Calculated properties

r²SCAN+rVV10 with HSE06 band edges run on F-43m GaAs(110) on Pca21 HfO2(110) finished: valence offset (film less substrate) = 3.74 eV, conduction offset (film less substrate) = -0.994 eV [experimental value: the interface of HfO2 with GaAs: valence band offset 2.85 eV (GaAs's edge is the higher, photoemission), conduction band offset 1.9 eV (in size)]
r2SCAN run on CdZnOS in Pca21, orthorhombic finished: density = 5.59 g/cm³, energy above competing phases = 76 meV/atom, cohesive energy = 3.23 eV/atom
r²SCAN+rVV10 with HSE06 band edges run on BaSe (100) (Fm-3m)/PbTe (100) (Fm-3m), coincidence cell 2 finished: valence offset (film less substrate) = -0.687 eV, conduction offset (film less substrate) = 1.60 eV
r²SCAN+rVV10 run on tungstia (WO3) in Pnma, orthorhombic, partner: Pd(001) finished: work of adhesion to Pd(001) by r2SCAN+rVV10 = 1.02 J/m²
r²SCAN+rVV10 run on Pt (110) (Fm-3m)/Si (110) (Fd-3m) junction, coincidence cell 4 (remark: this method failed a lab check: work of separation) finished: work of separation = 4.42 J/m²
r²SCAN+rVV10 run on ZnS (110) (F-43m)/TiO2 (100) (P42/mnm) junction finished: work of separation = 0.243 J/m², shortest distance across = 2.11 Å, interface dipole = 0.209 eV
r2SCAN run on TiAl on CdSe(000-1) finished: interface energy = -0.0811 J/m²
HSE06 + spin-orbit coupling run on In0.375Ga0.625As0.8125P0.1875/In0.4375Al0.375Ga0.1875P heterojunction on GaAs(001) finished: electron barrier from the first layer into the second = 0.379 eV, hole barrier from the first layer into the second = 0.735 eV, theoretical first layer's gap = 1.04 eV, theoretical second layer's gap = 2.15 eV
r²SCAN+rVV10 run on Ag (110) contact to 1L-SnSe finished: unrelaxed work of separation = 0.972 J/m², spacing = 2.29 Å, work function of the contact = 4.22 eV, change of vacuum level on adding the sheet = -0.228 eV
r2SCAN run on Hf3CP in Cmcm finished: shear modulus = 114 GPa, Young's modulus = 282 GPa
r²SCAN+rVV10 with HSE06 band edges run on SnWO4 (010) (Pnna)/Ta3N5 (001) (Cmcm), coincidence cell 2 finished: valence offset (film less substrate) = -0.0797 eV, conduction offset (film less substrate) = -0.537 eV
PBEsol run on Ba2BN2F in R-3m, rhombohedral finished: formation energy = -1.72 eV/atom
r²SCAN+rVV10 run on Re(0001) on N-ended Ta2N(−12−11) (ε-Fe2N structure) finished: work of separation = 4.17 J/m², work of adhesion (at most twice the metal's surface energy) = 4.17 J/m², contact angle = 72.6 degrees, spacing = 1.36 Å
r²SCAN+rVV10 run on CaF2 (111) (Fm-3m)/MoO3 (100) (Pnma) junction, coincidence cell 2 finished: work of separation = 0.155 J/m², shortest distance across = 2.66 Å, interface dipole = -0.0780 eV
r²SCAN+rVV10 run on P-3m1 CaI2(0001) on Immm Li2PdO2(001) finished: work of separation = 0.250 J/m², shortest distance across = 3.01 Å, interface dipole = -0.0440 eV
r²SCAN+rVV10 run on KF (100) (Fm-3m)/ZnS (110) (F-43m) junction, coincidence cell 2 finished: work of separation = 0.371 J/m², shortest distance across = 2.04 Å, interface dipole = -2.29 eV